- bare Ru(0001), reaction Ru(tmm)(CO)3 → Ru(tmm)(CO)2* + CO* (Ru(tmm)(CO)3 = tricarbonyl(trimethylenemethane)ruthenium) at a full inhibitor layer of 1-octanethiol (bound by OctSH → C8H17S* + ½ H2; 5.7 per nm²), less one molecule per cell,, 1.57 nm² cell: r2SCAN+rVV10 (remark: the inhibitors move aside, over an unknown barrier; the reference layer relaxed to a lower form) QTAIM charge of the reacting C atom at the transition state 0.72 e